Simulation summary

Formula & Symmetry & System & Theory & Remark & Result \\
\hline
OII-HfO2 & - & biaxial ε_∥ = +1.5%, (001) plane & SevenNet-0 (machine-learned potential) & - & elastic strain energy 4.973 meV per atom; average of the two in-plane principal stresses (tension taken as positive) 5.133 GPa \\
tetragonal ordered Ba0.5Sr0.5TiO3 & P4/mmm, #123 & (001) biaxial strain, ε_∥ = +1.6%, ε_⊥ = 0 & PET-OMat-S (machine-learned potential) & - & elastic strain energy 7.526 meV per atom; average of the two in-plane principal stresses (tension taken as positive) 5.687 GPa \\
monoclinic ordered Cu2NiSi0.5Ge0.5O5 & Cm, #8 & uniaxially strained by +2.25% along [001], zero transverse strain & PET-OMat-S (machine-learned potential) & - & elastic strain energy 4.450 meV per atom; σ (uniaxial, tension positive) 5.176 GPa \\
monoclinic LiCrO2 & C2/m, #12 & biaxial ε_∥ = -0.75%, (001) plane & rigid-ion Morse (force field) & doubtful: it relaxed to a cell whose proportions differ from the given one's by over 8% & elastic strain energy 1.285 meV per atom; average of the two in-plane principal stresses (tension taken as positive) -3.156 GPa \\